Simulation summary

LaRh2 (100) (Fd-3m) with a ScAl3 (100) (Pm-3m) overlayer | r2SCAN+rVV10 | work of separation 3.68 J/m² | shortest distance across 2.38 Å | contact potential 0.411 eV